- NbSe2 (P63/mmc), Co substituting for Nb (site 2 of 2), 1 in 12: DFT-r2SCAN density of states within about 0.4 eV of the Fermi level 0.463 states/eV per atom, spin polarisation near the Fermi level 1.97 %, largest spin moment on one atom 1.714 μB